According to PBEsol, the (11-20) surface of CuCo in P-6m2 (film 6.1 angstroms in thickness) has a mean nearest-neighbour distance of 2.355 Å, a geometric slab thickness excluding atomic radii of 4.906 Å and a shortest interatomic distance d_min of 2.276 Å.
According to PBEsol, the (100) surface of GaAl2PAs2 in Imm2 (film 7.9 angstroms in thickness) has a mean nearest-neighbour distance of 2.390 Å, a geometric slab thickness excluding atomic radii of 6.492 Å and a shortest interatomic distance d_min of 2.327 Å.
At the PBE+D3(BJ) level, a two-dimensional crystal of HfSSe in P3m1 (2 ML) shows a mean nearest-neighbour distance of 2.586 Å, a thickness d from the bottommost to the topmost atom of 9.008 Å and a mean interlayer distance of 5.963 Å.
At the PBE level, the (010) surface of NbTaO5 in Cm (film 7.7 angstroms in thickness) shows a mean nearest-neighbour distance of 1.868 Å, a geometric slab thickness excluding atomic radii of 6.318 Å and a shortest interatomic distance d_min of 1.825 Å.
According to r2SCAN, the (001) surface of galena (PbS) (film 14.8 angstroms in thickness) has a mean nearest-neighbour distance of 2.835 Å, a geometric slab thickness excluding atomic radii of 11.75 Å and a shortest interatomic distance d_min of 2.794 Å.
According to r2SCAN, the (110) surface of RbNaF2 in P4/mmm (13.2 Å film) has a mean nearest-neighbour distance of 2.473 Å, a geometric slab thickness excluding atomic radii of 10.91 Å and a shortest interatomic distance d_min of 2.237 Å.
At the r2SCAN level, the (11-20) surface of Al3Ga2PSb4 in R3m (film 4.2 angstroms in thickness) shows a mean nearest-neighbour distance of 2.516 Å, a geometric slab thickness excluding atomic radii of 2.860 Å and a shortest interatomic distance d_min of 2.287 Å.
At the PBEsol level, the (100) surface of AlIn2NSb2 in I-4m2 (film 8.2 angstroms in thickness) shows a mean nearest-neighbour distance of 2.404 Å, a geometric slab thickness excluding atomic radii of 7.039 Å and a shortest interatomic distance d_min of 2.113 Å.
According to PBE, the (11-20) surface of Ga3AsSb2 in P3m1 (film 8.6 angstroms in thickness) has a mean nearest-neighbour distance of 2.580 Å, a geometric slab thickness excluding atomic radii of 7.242 Å and a shortest interatomic distance d_min of 2.469 Å.
At the PBEsol level, the (100) surface of TiO2-B (film 11.6 angstroms in thickness) shows a mean nearest-neighbour distance of 1.844 Å, a geometric slab thickness excluding atomic radii of 11.44 Å and a shortest interatomic distance d_min of 1.728 Å.
According to LDA, the (110) surface of In2Si2O7 in C2/m (film 15.4 angstroms in thickness) has a mean nearest-neighbour distance of 1.709 Å, a geometric slab thickness excluding atomic radii of 14.55 Å and a shortest interatomic distance d_min of 1.606 Å.
According to PBEsol, a (11-20) film of AlAs (about 9 Å thick, with N for the outermost As) has a mean nearest-neighbour distance of 2.205 Å, a thickness d from the bottommost to the topmost atom of 8.527 Å and a nearest-neighbor distance between a substituted site and the rest of the film of 1.766 Å.